tetragonal PbSn2La (space group P4/mmm) by vdW-DF → electronic DOS in a window of about ±0.4 eV centered on the Fermi energy 0.596 states/eV per atom
rhombohedral Sc5N4P (space group R-3m), sulfur dopant on a nitrogen site (S_N) (site 1 of 2), 1 of 16 replaced by r2SCAN+D3(BJ)-ATM → electronic DOS in a window of about ±0.4 eV centered on the Fermi energy 0.153 states/eV per atom
MgIn5 (space group P-62m), neutral B interstitial, 36-atom cell by r2SCAN → electronic DOS in a window of about ±0.4 eV centered on the Fermi energy 0.440 states/eV per atom
MnNiP (space group P-62m), Se substituting for P (next to 6 Mn and 3 Ni), 1 in 9 by r2SCAN → electronic DOS in a window of about ±0.4 eV centered on the Fermi energy 0.469 states/eV per atom, DOS spin polarization near EF -0.22 %, total magnetization of the cell 33.46 Bohr magnetons, maximum site-projected spin moment 3.589 Bohr magnetons
orthorhombic InAl3La2 (space group Pmm2), zinc dopant on an aluminum site (Zn_Al) (next to 2 Al and 1 In), 8.33% Zn doping by PBEsol → electronic DOS in a window of about ±0.4 eV centered on the Fermi energy 0.600 states/eV per atom
hexagonal WNbS2Se2 (space group P-6m2), chlorine dopant on a sulfur site (Cl_S), 1 of 8 replaced by GFN1-xTB (tight binding) → electronic DOS in a window of about ±0.4 eV centered on the Fermi energy 0.589 states/eV per atom
TiTaAlC (space group P-3m1), neutral Ta vacancy, 32-atom cell by PBE → electronic DOS in a window of about ±0.4 eV centered on the Fermi energy 0.376 states/eV per atom
Ti3ZrTe4P2, nanosheet by PBE → electronic DOS in a window of about ±0.4 eV centered on the Fermi energy 0.456 states/eV per atom
rhombohedral Y2CO (space group R-3m) by LDA → electronic DOS in a window of about ±0.4 eV centered on the Fermi energy 0.155 states/eV per atom
orthorhombic Nb2TaZr2N5 (space group Imm2) by PBE → electronic DOS in a window of about ±0.4 eV centered on the Fermi energy 0.399 states/eV per atom
ZrTaMoWSi8 (space group P2) by PBEsol → electronic DOS in a window of about ±0.4 eV centered on the Fermi energy 0.350 states/eV per atom, ZrTaW2Si8–ZrTaMo2Si8 mixing energy (C222 endmembers as reference) -0.439 meV/atom
η-AuSn4 (space group Ccce), Pt substituting for Au, 25% Pt by revPBE → electronic DOS in a window of about ±0.4 eV centered on the Fermi energy 0.408 states/eV per atom
Si2CGe (space group R3m), Sb substituting for Si (3-fold site), 25% Sb by PBE → electronic DOS in a window of about ±0.4 eV centered on the Fermi energy 0.250 states/eV per atom
TaWMoS6 (space group Cm) by rev-vdW-DF2 → electronic DOS in a window of about ±0.4 eV centered on the Fermi energy 0.283 states/eV per atom
AlB2-type manganese diboride (space group P6/mmm), neutral boron vacancy (V_B), 24-site supercell by LDA → electronic DOS in a window of about ±0.4 eV centered on the Fermi energy 0.398 states/eV per atom, total magnetization of the cell 0.000 Bohr magnetons, maximum site-projected spin moment 1.994 Bohr magnetons
hexagonal NbTaC2 (space group P-6m2) by PW91 → electronic DOS in a window of about ±0.4 eV centered on the Fermi energy 0.383 states/eV per atom
Co3IrGa12 (space group Amm2) by PBEsol → electronic DOS in a window of about ±0.4 eV centered on the Fermi energy 0.339 states/eV per atom, IrGa3–CoGa3 mixing energy (P42/mnm endmembers as reference) -2.438 meV/atom
tetragonal Al8Zn2NiCu (space group P422) by PBE → electronic DOS in a window of about ±0.4 eV centered on the Fermi energy 0.304 states/eV per atom
tetragonal Ni8CO (space group P4/mmm) by r2SCAN (remark: doubtful) → electronic DOS in a window of about ±0.4 eV centered on the Fermi energy 1.001 states/eV per atom, DOS spin polarization near EF -59.59 %
hexagonal Sn3V4GeH4 (space group P-6m2) by PBEsol → electronic DOS in a window of about ±0.4 eV centered on the Fermi energy 0.692 states/eV per atom, VSnH–VGeH mixing energy (P-6m2 endmembers as reference) 23.59 meV/atom
monoclinic Ni3PdGe2Si2 (space group Pm) by r2SCAN → electronic DOS in a window of about ±0.4 eV centered on the Fermi energy 0.289 states/eV per atom
Zr3TiC4 (space group Pm-3m), neutral C vacancy (next to 6 Zr), 32-atom cell by PBEsol → electronic DOS in a window of about ±0.4 eV centered on the Fermi energy 0.208 states/eV per atom
monoclinic Ga3AsBi2 (space group Cm) by PBE → electronic DOS in a window of about ±0.4 eV centered on the Fermi energy 0.068 states/eV per atom
rhombohedral PtTe (space group R-3m), lithium dopant on a platinum site (Li_Pt), 1 of 14 replaced by PBE → electronic DOS in a window of about ±0.4 eV centered on the Fermi energy 0.487 states/eV per atom
orthorhombic CoFe3B2 (space group Fmm2), manganese dopant on an iron site (Mn_Fe) (next to 4 B, 3 Co and 8 Fe), +1.6% equibiaxial strain parallel to (010), a {110} plane of the underlying tetragonal lattice, Mn doping level 8.33% by r2SCAN → electronic DOS in a window of about ±0.4 eV centered on the Fermi energy 0.559 states/eV per atom, DOS spin polarization near EF -36.55 %, total magnetization of the cell 31.82 Bohr magnetons, maximum site-projected spin moment 2.452 Bohr magnetons
Ti8Si7Ge (space group C2/m), As substituting for Si (site 2 of 5), 1 in 14 by r2SCAN → electronic DOS in a window of about ±0.4 eV centered on the Fermi energy 0.532 states/eV per atom
NbMoN2 (space group P-6m2) by PBEsol → electronic DOS in a window of about ±0.4 eV centered on the Fermi energy 0.515 states/eV per atom
rhombohedral TiRu (space group R-3m) by MS2 → electronic DOS in a window of about ±0.4 eV centered on the Fermi energy 0.245 states/eV per atom
trigonal NiCo2Si6 (space group P-3m1), iron dopant on a cobalt site (Fe_Co), 12.5% Fe doping by PBEsol → electronic DOS in a window of about ±0.4 eV centered on the Fermi energy 0.274 states/eV per atom
trigonal PtSnSSe3 (space group P3m1), phosphorus dopant on a selenium site (P_Se) (site 1 of 3), 1 of 12 replaced by optB88-vdW → electronic DOS in a window of about ±0.4 eV centered on the Fermi energy 0.225 states/eV per atom
rhombohedral Sn2Au3Ni3 (space group R-3m), zinc dopant on a gold site (Zn_Au) (8-fold site), 8.33% Zn doping by PBEsol → electronic DOS in a window of about ±0.4 eV centered on the Fermi energy 0.475 states/eV per atom
Ti3SeS2 (space group Cm), Sn substituting for Ti (next to 3 S and 3 Se), 1 in 18 by PBEsol → electronic DOS in a window of about ±0.4 eV centered on the Fermi energy 0.393 states/eV per atom